[transition-state theory on HSE06-D3(BJ)//r²SCAN+rVV10] amorphous InGaZnO4 with 6.9 OH per nm², HfCl4 adsorbed on a full inhibitor layer of (dimethylamino)trimethylsilane (bound by SiMe3(NMe2) + H* → SiC3H9* + C2H7N; 3.4 per nm²), 1.16 nm² cell (remark: not checked against measurements; one patch of a glass that a learned potential made; the slab has a lower form; with estimated vibrations): 150 °C rate constant for desorption as the intact molecule, as log10(k/s⁻¹) = 12.1, 250 °C rate constant for desorption as the intact molecule, as log10(k/s⁻¹) = 12.9
[transition-state theory on optB88-vdW//r²SCAN+rVV10] Ru(0001) (clean surface), RuO4 adsorbed on a full inhibitor layer of CF3COOH (bound by CF3COOH → C2O2F3* + ½ H2; 6.3 per nm²), 1.57 nm² of surface per supercell (remark: not checked against measurements; it binds more strongly between the inhibitors; with estimated vibrations): 150 °C rate constant for desorption as the intact molecule, as log10(k/s⁻¹) = 12.8
[transition-state theory on optB88-vdW//r²SCAN+rVV10] Mo(110) (clean surface), Mo(CO)6 adsorbed on a full inhibitor layer of 1-octanethiol (bound by OctSH → C8H17S* + ½ H2; 5.9 per nm²), less one molecule per cell,, 1.54 nm² of surface per supercell (remark: not checked against measurements; the reference layer relaxed to a lower form; with estimated vibrations): 150 °C rate constant for desorption as the intact molecule, as log10(k/s⁻¹) = 12.1, 250 °C rate constant for desorption as the intact molecule, as log10(k/s⁻¹) = 12.9
[transition-state theory on optB88-vdW//r²SCAN+rVV10] model native oxide of Cu: Cu2O(100), bridging OH coverage 5.6 per nm², tricarbonyl(trimethylenemethane)ruthenium adsorbed on a full inhibitor layer of ethanol (bound by EtOH + OH* → C2H5O* + H2O; 5.6 per nm²), 1.43 nm² of surface per supercell (remark: not checked against measurements; with estimated vibrations): 150 °C rate constant for desorption as the intact molecule, as log10(k/s⁻¹) = 12.7
[transition-state theory on optB88-vdW//r²SCAN+rVV10] TiN(100) (clean surface), HfCl4 adsorbed on a full inhibitor layer of aniline (bound by aniline → C6H6N* + ½ H2; 4.5 per nm²), 1.78 nm² of surface per supercell (remark: not checked against measurements; with estimated vibrations): 150 °C rate constant for desorption as the intact molecule, as log10(k/s⁻¹) = 12.7
[transition-state theory on rev-vdW-DF2//r²SCAN+rVV10] amorphous Si3N4 with 4.3 NH2 and 4.3 NH per nm², butyl(dimethylamino)dimethylsilane adsorbed, 2.33 nm² cell (remark: not checked against measurements; one patch of a glass that a learned potential made; the slab has a lower form): 150 °C rate constant for desorption as the intact molecule, as log10(k/s⁻¹) = 11.6
[transition-state theory on r²SCAN+rVV10] W(110) (clean surface), tetrakis(dimethylamido)hafnium adsorbed on a full inhibitor layer of butylphosphonic acid (bound by BuPO3H2 → PC4H10O3* + ½ H2; 5.4 per nm²), less one molecule per cell,, 1.48 nm² of surface per supercell (remark: not checked against measurements; the reference layer relaxed to a lower form; with estimated vibrations): 150 °C rate constant for desorption as the intact molecule, as log10(k/s⁻¹) = 11.8
[transition-state theory on optB88-vdW//r²SCAN+rVV10] Si(100)-(2×1), with one H on each dimer atom, AsH3 adsorbed, 1.18 nm² cell (remark: not checked against measurements): 150 °C rate constant for desorption as the intact molecule, as log10(k/s⁻¹) = 12.7, 250 °C rate constant for desorption as the intact molecule, as log10(k/s⁻¹) = 13.0
[transition-state theory on optB88-vdW//r²SCAN+rVV10] α-cristobalite SiO2(101) surface with 4.9 Cl atoms per nm², Mo(CO)6 adsorbed, 1.63 nm² of surface per supercell (remark: not checked against measurements): 150 °C rate constant for desorption as the intact molecule, as log10(k/s⁻¹) = 11.0, 250 °C rate constant for desorption as the intact molecule, as log10(k/s⁻¹) = 12.1, 350 °C rate constant for desorption as the intact molecule, as log10(k/s⁻¹) = 12.9
[transition-state theory on rev-vdW-DF2//r²SCAN+rVV10] disordered RuO2/Ru(0001) with 3.8 OH nm⁻², a stand-in for ruthenium's native oxide, bis(ethylcyclopentadienyl)ruthenium adsorbed on a full inhibitor layer of (dimethylamino)trimethylsilane (bound by SiMe3(NMe2) + H* → SiC3H9* + C2H7N; 2.5 per nm²), 1.57 nm² of surface per supercell (remark: not checked against measurements; its electronic state is in doubt; one patch of a glass that a learned potential made; with estimated vibrations): 150 °C rate constant for desorption as the intact molecule, as log10(k/s⁻¹) = 12.1
[transition-state theory on HSE06-D3(BJ)//r²SCAN+rVV10] amorphous Al2O3 with 7.2 OH/nm², tricarbonyl(trimethylenemethane)ruthenium adsorbed on a full inhibitor layer of aniline (bound by aniline + OH* → C6H6N* + H2O; 4.5 per nm²), less one molecule per cell,, 1.11 nm² of surface per supercell (remark: not checked against measurements; one patch of a glass that a learned potential made; the slab has a lower form; with estimated vibrations): 150 °C rate constant for desorption as the intact molecule, as log10(k/s⁻¹) = 12.5
[transition-state theory on HSE06-D3(BJ)//r²SCAN+rVV10] hydrogen-passivated Si0.5Ge0.5(100)-(2×1) surface with a single H on every dimer atom, (dimethylamino)trimethylsilane adsorbed, 1.22 nm² of surface per supercell (remark: not checked against measurements; one random arrangement of the alloy): 150 °C rate constant for desorption as the intact molecule, as log10(k/s⁻¹) = 11.1, 250 °C rate constant for desorption as the intact molecule, as log10(k/s⁻¹) = 12.2, 350 °C rate constant for desorption as the intact molecule, as log10(k/s⁻¹) = 12.9
[transition-state theory on HSE06-D3(BJ)//r²SCAN+rVV10] amorphous TiO2 with 4.1 OH/nm², tetrakis(dimethylamido)hafnium adsorbed on a full inhibitor layer of (dimethylamino)trimethylsilane (bound by SiMe3(NMe2) + H* → SiC3H9* + C2H7N; 3.4 per nm²), 1.46 nm² of surface per supercell (remark: not checked against measurements; one patch of a glass that a learned potential made; with estimated vibrations): 150 °C rate constant for desorption as the intact molecule, as log10(k/s⁻¹) = 11.9
[transition-state theory on r²SCAN+rVV10] hydroxylated monoclinic ZrO2(-111) with 4.5 bridging OH nm⁻², HfCl4 adsorbed on a full inhibitor layer of butylphosphonic acid (bound by BuPO3H2 + OH* → PC4H10O3* + H2O; 4.5 per nm²), less one molecule per cell,, 1.33 nm² of surface per supercell (remark: not checked against measurements; a better pose may have been missed; the reference layer relaxed to a lower form; with estimated vibrations): 150 °C rate constant for desorption as the intact molecule, as log10(k/s⁻¹) = 12.3
[transition-state theory on rev-vdW-DF2//r²SCAN+rVV10] MoF6-treated amorphous HfO2 (6.7 OH/nm², bearing MoF5* and F*, with one O transferred from the surface to Mo in the optimized geometry), H2 adsorbed, 1.19 nm² of surface per supercell (remark: not checked against measurements; one patch of a glass that a learned potential made; the precursor's own reaction is doubtful): 450 °C rate constant for desorption as the intact molecule, as log10(k/s⁻¹) = 13.1
[transition-state theory on rev-vdW-DF2//r²SCAN+rVV10] amorphous WO3 with 4.1 × 10¹⁴ OH/cm² (model of W native oxide), Mo(CO)6 adsorbed, 1.46 nm² of surface per supercell (remark: not checked against measurements; one patch of a glass that a learned potential made): 150 °C rate constant for desorption as the intact molecule, as log10(k/s⁻¹) = 12.5
[transition-state theory on r²SCAN+rVV10] Cu(111) (clean surface), bis(ethylcyclopentadienyl)ruthenium adsorbed on a full inhibitor layer of benzenethiol (bound by PhSH → C6H5S* + ½ H2; 5.4 per nm²), 1.48 nm² of surface per supercell (remark: not checked against measurements; with estimated vibrations): 150 °C rate constant for desorption as the intact molecule, as log10(k/s⁻¹) = 12.3
[transition-state theory on rev-vdW-DF2//r²SCAN+rVV10] MoF6-reacted AlN(0001) (N-H* → N-MoF5*, HF byproduct) with an initial termination of NH2 on 3/4 and NH3 on 1/4 of the top Al sites, H2 adsorbed, 1.00 nm² of surface per supercell (remark: not checked against measurements; the polar slab has an unscreened field; the precursor's own reaction is doubtful; the reference surface relaxed to a lower form): 450 °C rate constant for desorption as the intact molecule, as log10(k/s⁻¹) = 13.1
[transition-state theory on ωB97M-V//r²SCAN+rVV10] dimerized Ge(100)-(2×1) surface saturated with one H atom per dimer atom, GeCl4 adsorbed, 1.28 nm² of surface per supercell (remark: not checked against measurements): 150 °C rate constant for desorption as the intact molecule, as log10(k/s⁻¹) = 11.3, 250 °C rate constant for desorption as the intact molecule, as log10(k/s⁻¹) = 12.2, 350 °C rate constant for desorption as the intact molecule, as log10(k/s⁻¹) = 12.8, 450 °C rate constant for desorption as the intact molecule, as log10(k/s⁻¹) = 13.1
[transition-state theory on optB88-vdW//r²SCAN+rVV10] clean TiSi2(001) with the C54 structure, tetrakis(dimethylamido)hafnium adsorbed on a full inhibitor layer of butanethiol (bound by BuSH → C4H9S* + H*; 5.1 per nm²), 1.57 nm² of surface per supercell (remark: not checked against measurements; the slab has a lower form; with estimated vibrations): 150 °C rate constant for desorption as the intact molecule, as log10(k/s⁻¹) = 11.1, 250 °C rate constant for desorption as the intact molecule, as log10(k/s⁻¹) = 12.7